Computed values

Formula & Symmetry & Case & Method & Remark & Result \\
\hline
ZrN & P$\bar{6}$2m, no. 189 & keeping the ZrO lattice & SCAN & - & density of states within about 0.2 eV of the Fermi level 0.481 states/eV per atom \\
Hf$_{6}$CN$_{2}$ & P$\bar{3}$1m, no. 162 & -1% isotropic strain within the (10$\bar{1}$0) plane & hybrid DFT (HSE06) & - & density of states within about 0.2 eV of the Fermi level 0.591 states/eV per atom; energy relative to the unstrained cell 4.209 meV/atom; mean in-plane stress, positive in tension -4.289 GPa \\
CoNiAs & P4/nmm & - & DFT-LDA & - & density of states within about 0.2 eV of the Fermi level 0.324 states/eV per atom \\
ZnBi$_{2}$ & P$\bar{3}$m1, no. 164 & - & DFT (PBEsol) & doubtful: the cells may differ in a second way, such as a distortion that only some of them made, so their differences needn't come from the stated change & density of states within about 0.2 eV of the Fermi level 0.510 states/eV per atom \\
Sr$_{2}$LiAgIn$_{4}$Si$_{2}$ & Amm2, no. 38 & - & hybrid DFT (HSE06) & - & density of states within about 0.2 eV of the Fermi level 0.166 states/eV per atom \\
HfTi$_{4}$C$_{5}$ & R$\bar{3}$m, no. 166 & -3% uniaxial deformation along [11$\bar{2}$0] & DFT (r2SCAN) & - & density of states within about 0.2 eV of the Fermi level 0.129 states/eV per atom; energy relative to the unstrained cell 14.88 meV/atom; uniaxial stress, positive in tension -14.70 GPa \\
SnGe$_{2}$Si$_{2}$ & Imm2, no. 44 & ε = +4.5% along [100], all other strain components zero & DFT (r2SCAN) & - & density of states within about 0.2 eV of the Fermi level 0.029 states/eV per atom; energy relative to the unstrained cell 19.94 meV/atom; uniaxial stress, positive in tension 5.749 GPa \\
Ca$_{2}$Cu$_{5}$Al$_{2}$ & P4/mmm, no. 123 & - & PBEsol+SOC & doubtful & density of states within about 0.2 eV of the Fermi level 0.498 states/eV per atom \\